Simulation summary

We ran PBEsol+DMFT on the (0 0 1) surface of V2Ni3 intermetallic (Cmcm, orthorhombic) (6.1 Å thick film) and found that its maximum long-time d-shell magnetic moment in the paramagnetic phase is 1.081 μ_B, its maximum equal-time d-shell moment is 2.251 μ_B and its quasiparticle mass enhancement is 1.850.